First-principles data

TcTiSi in Pnma, no. 62 | DFT-r2SCAN | V/N 14.4 A^3/atom